Simulation summary

Formula & Space group & Functional & Bulk modulus B [GPa] \\
\hline
AgBa4LiC2O10 & I-42m, No. 121 & MACE-MPA-0 (machine-learned potential) & 59 \\